First-principles data

r²SCAN+rVV10//rev-vdW-DF2 gives *SiH3N(CH3)2 decomposition to *N(CH3)2 + *SiH3 over the Si-terminated (021) facet of ZrSi2 (lattice constants c < a < b) (remark: the same calculation in rev-vdW-DF2 missed its lab check; the path may rise further; only an estimate, as no saddle converged) an activation energy from the adsorbed reactant of 0.23 eV and a transition-state energy referenced to the vapor-phase reactant of -0.99 eV. r²SCAN with HSE06 band edges gives Sc on Al's site in CuAu-ordered GaAlAs2 [P-4m2] (an ordered alloy, in the growth that favours it most, with chemical potentials relative to the elements of -2.29 eV for Sc and -0.34 eV for Al) (remark: not converged with the cell's size; not checked against measurements) a formation energy at the VBM for charge state -1 of 3.72 eV. PBE0-D3(BJ)/SMD//B3LYP-D4 gives Ge–Si oxidation by H2O2(aq) in SiGe modeled as the GeH(GeH3)2-SiH3 cluster (3 further explicit waters, etchant at 1 mol/L, multistep oxidation) (remark: this method missed its lab check; ωB97M-V's barriers for Ge and SiGe are far above those from measured etch rates) an overall free-energy barrier ΔG‡ (25 °C, largest climb from the reactants or any earlier minimum) of 114.6 kJ/mol and a log10(k_Eyring/s⁻¹) per bond at 25 °C with 1 mol/L etchant of -7.3. PBEsol ΔSCF on r²SCAN+rVV10 geometries gives a Cl atom (in Cl4MoO; bonded to Mo; one of 3 alike) of reacted MoOCl4 (split into Cl3MoO (on O) and Cl (on Hf)) on a-HfO2 with OH coverage of 6.7 nm⁻² (coverage 0.84 per nm²) (remark: its lab check passed, but had no case like this; one small patch, and a learned potential made the glass; other products may be lower; less sure, as electrons probably drifted into a level that the hole pulls down) a Cl 2p3/2 core ionization energy (relative to the vacuum level of the surface with no adsorbate, calibrated using one experimental peak) of 202.99 eV. optB88-vdW//rev-vdW-DF2 predicts that the reaction Ti(N(CH3)2)2(CH3)Cl* → Ti(N(CH3)2)2Cl* + CH3* on Al-terminated γ-TiAl(110) (remark: the same calculation in rev-vdW-DF2 missed its lab check) has an activation energy from the adsorbed reactant of 0.55 eV. r²SCAN gives Cu at the coincidence interface of Ru(0001) with Si-terminated 3C-SiC(111) (one solute atom per 0.76 nm², matched at 4:3 surface cells, rotated by 30°, SiC strained by 1.4% and 1.4%) (remark: not checked against measurements; an idealized interface, with no sites tried inside the SiC; includes a transfer of charge that parted faces wouldn't have) a surface segregation energy, substitutional solute in bulk Ru to the SiC fracture surface, negative if bound of -0.55 eV. PBEsol ΔSCF on r²SCAN+rVV10 geometries gives a C atom (in C6H10; bonded to 2 C, and to O of the surface) of reacted 3-hexyne (inserted into a surface Si-O bond) on dried a-SiO2 with strained, exposed Si atoms and 1.4 free OH groups per nm² (coverage 0.69 per nm²) (remark: its lab check passed, but had no case like this; one small patch, and a learned potential made the glass; the surface is metastable, as it has a lower form; other products may be lower) a C 1s core ionization energy (relative to the vacuum level of the surface with no adsorbate, calibrated using one experimental peak) of 291.94 eV. r²SCAN gives an O atom (bonded to 3 In and 1 Ga; 3.81 Å from the defect) at an O vacancy holding one H (charge -1; as H on metal; the missing O was bonded to 2 In and 1 Ga; nearest metals Ga at 1.5 Å, In at 1.8 Å, In at 2.3 Å, Zn at 3.1 Å and Zn at 3.2 Å) in amorphous InGaZnO4 (cooled at 3 K/ps) (remark: not checked against measurements; a learned potential made the glass; it may ionize in a larger cell; metals trap two of the electrons, and in HSE06 such forms are almost never as stable as charge +1; without the cell's charged background, about 0.2 eV higher per unit of positive charge; with the core hole its sign may differ) an initial-state O 1s core-level binding energy shift relative to the O average in the defect-free film of 0.64 eV and an O 1s BE shift (initial state only, same atom, defective minus pristine) of -0.21 eV. HSE06 predicts that O_i in a-In2O3 (at a site where it rests at charge 0 as a peroxide ion, with O bonded to In at 2.16 Å, In at 2.22 Å, and O bonded to In at 2.11 Å, In at 2.33 Å, In at 2.53 Å) (remark: a learned potential made the glass; not checked against measurements, and a related check on crystals missed; one site in one model) has a (0/2-) level relative to the valence band maximum of 1.75 eV. LDA predicts that polar orthorhombic (Pca21) HfO2 with Y on 6.25% of the cation sites and compensating vacancies on 1.56% of the O sites ((001) film at +2% biaxial strain, one quasi-random Hf30Y2O63 cell) (remark: not checked against measurements) has a mean static dielectric constant at fixed strain of 23.1, an out-of-plane static relative permittivity of the film, strain-clamped of 23.1, a tr(ε∞)/3 of 5.08, an εa at fixed strain (static, long axis) of 20.4, an ε22^S (static) of 25.9 and an εc at fixed strain (static, polar axis) of 23.1. rev-vdW-DF2 gives BOC(CH3)(CHC(CH3)(O))(ads) on Ru(10-15) a net charge of the adsorbed species by Bader analysis of -0.44 e, a change in work function due to adsorption of one adsorbate per 1.35 nm² of -0.38 eV and a highest harmonic vibrational frequency of the adsorbate of 3066 1/cm. B2GP-PLYP-D3(BJ)//ωB97X-D3(BJ) predicts that the gas-phase dissociation AlMe(O2CH) → Al(O2CH) + CH3 (remark: not checked against measurements) has a 0 K bond dissociation energy of 1.83 eV. r²SCAN with semicore states gives an O atom (bonded to 4 Zn at 1.90 to 2.01 Å) in amorphous In-Zn-O with In:Zn = 1:5 (defect-free, quenched sample 1) (remark: such values missed their lab check; a learned potential made the glass) an electric quadrupole coupling constant C_Q of the O-17 nucleus of -1.18 MHz. PBEsol predicts that a 4-atom Co cluster on graphene (unreacted with the surface) (remark: the same calculation in r2SCAN+rVV10 missed its lab check) has an energy of the heaped or upright form less the flat-lying form of -1.00 eV. optB88-vdW//rev-vdW-DF2 predicts that the reaction Al(C2H5)(Cp)* → Al(C2H5)* + (Cp)* on Al/Co-terminated CoAl(110) (remark: the same calculation in rev-vdW-DF2 missed its lab check) has an activation energy from the adsorbed reactant of 0.40 eV. transition-state theory on rev-vdW-DF2//r²SCAN+rVV10 predicts that the reaction SiMe3(OMe) → SiMe3* + OMe* (SiMe3(OMe) = methoxytrimethylsilane) on clean (111) facet of Cu (0.88 nm² cell, gas at 10 Pa) (remark: this method missed its lab check on sticking probabilities; with estimated vibrations) has a log10 of the surface reaction rate constant relative to the adsorbed state, k in s⁻¹, T = 250 °C of -1.8. r²SCAN+rVV10 gives Al0.75Sc0.25N (wurtzite), Ga content 8.33% of cation sites ((0001) film at -3% biaxial strain, one quasi-random Al32Sc12Ga4N48 cell) an effective number of nearest neighbors of N of 3.8 and a mean interatomic distance from N to its bonded neighbors of 1.910 Å. r²SCAN-D4//ωB97X-D3(BJ) gives the gas-phase dissociative electron attachment e⁻ + SnMe(SiH3) → Sn(SiH3) + CH3⁻ (remark: not checked against measurements) a thermochemical threshold Eth(0 K) of 2.20 eV. HSE06 on r²SCAN geometries gives an ordered alloy formed by replacing 1 out of every 8 N atoms with Si in AlN [P6_3mc, no. 186] (wurtzite structure, neutral Al8N7Si cell of symmetry P3m1, in shear on (10-10) along [-12-10], other stresses relaxed) (remark: on a coarse k-mesh that may miss the band edges) an energy gap Eg at the strain where the r2SCAN stress is largest (top of the filled states to bottom of the empty states, vanishing if the solute adds free electrons or holes) of 0.00 eV. harmonic transition-state theory on optB88-vdW//rev-vdW-DF2 predicts that the reaction CH3CH2CH2C* → CH3CH2CHC* + H* on Mo(110) (remark: the same calculation in rev-vdW-DF2 missed its lab check on barriers) has a log10 of the rate constant of the forward reaction in s⁻¹ at 200 °C of 9.4, a log10 of the rate constant of the forward reaction in s⁻¹ at 300 °C of 10.0, a log10 of the rate constant of the forward reaction in s⁻¹ at 400 °C of 10.5 and a log10 of the reverse rate coefficient in s⁻¹ per surface site at 300 °C, for unit coverages of the reacting species of 7.6. LDA predicts that Ruddlesden-Popper Ca3Zr2O7 (stress-free, space group Cmc21, the ideal Ruddlesden-Popper cell's axes a ≤ b) (remark: not checked against measurements) has an average Zr polar off-centering along a of 0.045 Å, an average polar displacement of Zr along b of 0.045 Å, an average Zr polar off-centering along c of 0.000 Å and a P_ion (formal charges) of 16.3 μC/cm2. CCSD(T)//ωB97X-D3(BJ) gives the gas-phase dissociative ionization e⁻ + ScH(vinyl)2 → ScH(vinyl)⁺ + C2H3 + 2 e⁻ (remark: not checked against measurements) a thermochemical threshold Eth(0 K) of 9.82 eV. RPBE gives S substituting for Al at the metastable form of the coincidence interface of Al3Sc(111) with N-terminated wurtzite AlN(000-1) (one solute atom per 1.16 nm², matched at 4:13 surface cells, rotated by 13.9°, AlN strained by 3.2% and 3.2%) (remark: the same calculation in r2SCAN missed its lab check; an idealized interface, with no sites tried inside the AlN; the clean interface may be only metastable; the fracture surfaces are metastable; the conductor would break within itself first) a ΔW_sep per solute atom (Rice-Wang), solute on the Al3Sc fracture surface, negative for embrittlement of -1.25 eV. LAK on r²SCAN geometries predicts that an H atom (neighbours In at 1.79 Å (which has 5 O), Ga at 2.02 Å (5 O), Zn at 2.04 Å (4 O); nearest O at 2.37 and 2.41 Å) at an O vacancy holding one H (charge 0; as H on metal; the missing O was bonded to 1 In and 2 Ga; nearest metals In at 1.5 Å, Ga at 1.8 Å, Zn at 2.3 Å, Ga at 2.8 Å and Zn at 3.7 Å) in amorphous indium gallium zinc oxide with an atomic ratio of In:Ga:Zn = 1:2:1 (remark: not checked against measurements; a learned potential made the glass; this form is never the stable one in HSE06) has a ¹H a_iso of 18.5 MHz, a smallest-magnitude eigenvalue of the ¹H hyperfine matrix of 17.5 MHz, a middle eigenvalue of the ¹H hyperfine matrix (ordered by magnitude) of 17.8 MHz and a principal value of A(¹H) with the largest magnitude of 20.1 MHz. ωB97M(2)//PBE0-D3(BJ) gives the gas-phase reaction [MoCl5]2 → 2 MoCl5 (remark: not checked against measurements; a ground state's spin is unsure) a ΔH_diss(298 K) of 73.9 kJ/mol. B2GP-PLYP-D3(BJ)//ωB97X-D3(BJ) gives the gas-phase dissociation InMeI → InMe + I (remark: not checked against measurements) a 0 K bond dissociation energy of 1.69 eV. ωB97X-D3(BJ) gives gaseous BH2(NMe3)⁺ (singlet, cation of: dihydrido(trimethylamine)boron) a zero-point energy of 3.977 eV. r²SCAN predicts that an O atom (bonded to 2 In and 2 Zn; 3.06 Å from the defect) at an O vacancy holding one H (charge -1; as H on metal; the missing O was bonded to 3 In; nearest metals In at 2.1 Å, In at 2.1 Å, In at 2.2 Å, Ga at 3.3 Å and In at 3.3 Å) in amorphous indium gallium zinc oxide with an atomic ratio of In:Ga:Zn = 2:1:2 (remark: such values missed their lab check; a learned potential made the glass; metals trap two of the electrons, and in HSE06 such forms are almost never as stable as charge +1) has an electric quadrupole coupling constant C_Q of the O-17 nucleus of -1.75 MHz and an asymmetry parameter of the nuclear quadrupole interaction of 0.49. r²SCAN with semicore states predicts that an O atom (bonded to 3 In at 2.14 to 2.18 Å) in amorphous In-Ga-O with In:Ga = 3:1 (defect-free, quenched sample 4) (remark: such values missed their lab check; a learned potential made the glass) has an electric quadrupole coupling constant C_Q of the O-17 nucleus of 4.96 MHz. r²SCAN+rVV10 predicts that monoclinic P21/c HfO2 with 6.25% cation-site Gd doping and 1.56% of O sites vacant for charge compensation (stress-free, one quasi-random Hf30Gd2O63 cell) (remark: not checked against measurements) has a bulk modulus K (VRH) of 197 GPa and a polycrystalline shear modulus in the Hill approximation of 96 GPa. ωB97M-V//ωB97X-D3(BJ) predicts that the gas-phase unimolecular decomposition of the BiOF cation to BiF + O⁺ (remark: not checked against measurements) has a dissociation energy at 0 K of 7.42 eV. r²SCAN-D4//ωB97X-D3(BJ) predicts that the reaction GeH2(CF3)(g) + e⁻ → GeH2⁻(g) + CF3(g) (remark: not checked against measurements) has a thermochemical threshold Eth(0 K) of 0.83 eV.